r2SCAN+rVV10 run on Ni1 Te2 (#227) (remark: the crystal is unstable) finished: energy given off on taking up solid S = 0.39 eV per S atom